With PBEsol, we obtain for the zirconium rhodium bismuth antimonide Zr$_{4}$Rh$_{4}$Bi$_{3}$Sb (P$\bar{4}$3m, #215) (remark: doubtful) a static dielectric constant ε$_{0}$ of 24.7. With r2SCAN, we obtain for the Y-Pd-Sn compound Y$_{2}$PdSn$_{3}$ (Cm, #8) a heat of formation of -0.74 eV/atom. Calculations on the molybdenum silicide MoSi (Cmcm, #63) with mBEEF yield an electronic density of states near the Fermi level (within about 0.2 eV) of 0.399 states/eV per atom and an average v$_{F}$ of 3.558 10⁵ m/s. Calculations on Y6WO12 (R-3) (+2.4% uniaxial strain along [0001]) with HSE06 yield a calculated smallest valence-to-conduction band gap at the same k-point of 4.799 eV, a ΔE vs. the undeformed cell of 4.876 meV/atom and a uniaxial stress (+ tensile, − compressive) of 4.683 GPa.